Simulation summary

DFT (r2SCAN) gives Sn₃Ge₅ [#121] a density of states within about 0.4 eV of the Fermi level of 0.426 states/eV per atom and a highest zone-centre vibration of the computed cell of 180.8 cm⁻¹.
TASK gives SrCaMn4P4 [Cmmm] a density of states within about 0.4 eV of the Fermi level of 0.574 states/eV per atom, a spin polarisation near the Fermi level of 2.05 % and a largest spin moment on one atom of 3.010 μB.